DFT results

Q: What does optB88-vdW//rev-vdW-DF2 give for N$_{2}$H$_{4}$(ads) → NH$_{2}$NH(ads) + H(ads) on Mo(110) at a F precoverage of 10.7 nm⁻² (slab cell with a surface area of 1.12 nm²) (remark: the same calculation in rev-vdW-DF2 missed its lab check on clean surfaces' barriers; the layer has a lower arrangement that the search missed; the layer rearranges into a higher form than its reference, and a lower one may exist)?
A: The reaction barrier measured from the adsorbed reactant is 1.19 eV, the E$_{a}$,rev (from separately adsorbed products) is 1.81 eV and the transition-state energy relative to that on the clean surface, both referenced to the gas phase is 0.09 eV.

Q: What does rev-vdW-DF2 give for Ru(tmm)(CO)* dissociation to Ru(CO)* + tmm* on the (10$\bar{1}$5) facet of ruthenium (tmm: trimethylenemethane) (remark: this method missed its lab check)?
A: The reaction barrier measured from the adsorbed reactant is 0.74 eV.